{"formula": "F2H2HgMgO2", "sg": "Pm", "xc": "DFT-HSE06", "remark": "doubtful: it includes the strain energy of another functional's geometry", "alloy formation enthalpy from the Pmn21 parent compounds HMgOF and HHgOF [meV atom⁻¹]": 16.85}